Calculated properties

Calculations on an F atom (bonded to 2 Hf of the surface) of reacted BF3 (split into BF2 (on Hf and O) and F (on Hf)) on clean (001) face of HfO2 in the monoclinic phase (surface coverage 0.95 nm⁻²) with r²SCAN on r²SCAN+rVV10 geometries (remark: the surface is metastable, as it has a lower form; other products may be lower) yield a ground-state QTAIM charge of F of -0.74 e, a Bader charge on core-ionised F, counting the hole's positive charge of 0.00 e and a change in adsorbate Bader electron population from the ground state to the core-hole state (overestimates electron transfer) of 0.24.
Calculations on an F atom (in a molecule with no bond to the surface; bonded to Cl; accepting an H bond from O; one of 2 alike) of intact adsorbed ClF3 on α-cristobalite SiO2(101) surface with 2.4 OSi(CH3)3 and 2.4 OH groups per nm² (surface coverage 0.61 nm⁻²) with r²SCAN on r²SCAN+rVV10 geometries (remark: one of several forms of this termination; at best metastable, as a reacted form is lower) yield a ground-state QTAIM charge of F of -0.53 e, a Bader charge on core-ionised F, counting the hole's positive charge of 0.05 e, a change in adsorbate Bader electron population from the ground state to the core-hole state (overestimates electron transfer) of 0.19 and a range of initial-state F 1s core-level shifts among like atoms (max − min) of 0.37 eV.